## Sr2HfSe4 (space group I4/mmm, tetragonal), on the lattice of Ba2HfSe4
DFT (r2SCAN) results
remark: without LO-TO splitting
highest optical phonon frequency at Γ: 234 1/cm